Calculated properties

Calculations on W<sub>6</sub>Re<sub>2</sub>PtC<sub>7</sub> (space group P-6m2, #187) (rich: C) with r²SCAN yield a surface energy of the most stable facet and termination in the C-rich limit of 1.90 J/m2 and a C-rich-limit work function ϕ of the energetically favoured termination of the easiest-to-form face of 5.57 eV.
With GGA-PBEsol, we obtain for Zr2Nb2C3As (space group P63/mmc) (rich: C) a surface energy of the most stable facet and termination in the C-rich limit of 1.27 J/m2 and a C-rich-limit work function ϕ of the energetically favoured termination of the easiest-to-form face of 5.41 eV.
With r²SCAN, we obtain for Ta2PtC (space group P63/mmc) (rich: C) a surface energy of the most stable facet and termination in the C-rich limit of 2.06 J/m2 and a C-rich-limit work function ϕ of the energetically favoured termination of the easiest-to-form face of 4.35 eV.
Calculations on Ta3B2C2 (space group P-6m2) (rich: C) with r²SCAN yield a surface energy of the most stable facet and termination in the C-rich limit of 2.87 J/m2 and a C-rich-limit work function ϕ of the energetically favoured termination of the easiest-to-form face of 6.14 eV.
With r²SCAN, we obtain for Ti3PtC2 (space group P63/mmc) (rich: C) a surface energy of the most stable facet and termination in the C-rich limit of 1.58 J/m2 and a C-rich-limit work function ϕ of the energetically favoured termination of the easiest-to-form face of 4.26 eV.
Calculations on Ta6B4C5 (space group C2/m) (rich: C) with r²SCAN yield a surface energy of the most stable facet and termination in the C-rich limit of 1.36 J/m2 and a C-rich-limit work function ϕ of the energetically favoured termination of the easiest-to-form face of 6.41 eV.
With GGA-PBEsol, we obtain for TaWCN (space group Pmm2, #25) (rich: C) a surface energy of the most stable facet and termination in the C-rich limit of 3.48 J/m2 and a C-rich-limit work function ϕ of the energetically favoured termination of the easiest-to-form face of 4.68 eV.
With r²SCAN, we obtain for Re3TcC2 (space group P-6m2) a surface energy of the most stable facet and termination in the C-rich limit of 3.24 J/m2.
Calculations on Ti<sub>8</sub>C<sub>4</sub>N (space group R-3m, #166) with r²SCAN yield a surface energy of the most stable facet and termination in the C-rich limit of 2.01 J/m2 and a C-rich-limit work function ϕ of the energetically favoured termination of the easiest-to-form face of 3.69 eV.
With r²SCAN, we obtain for Ti<sub>5</sub>VC<sub>3</sub> (space group C2/m, #12) a surface energy of the most stable facet and termination in the C-rich limit of 2.41 J/m2 and a C-rich-limit work function ϕ of the energetically favoured termination of the easiest-to-form face of 3.68 eV.
Calculations on Ta<sub>4</sub>W<sub>4</sub>PtC<sub>4</sub>N<sub>3</sub> (space group P-6m2, #187) (rich: C) with GGA-PBEsol yield a surface energy of the most stable facet and termination in the C-rich limit of 2.48 J/m2 and a C-rich-limit work function ϕ of the energetically favoured termination of the easiest-to-form face of 4.89 eV.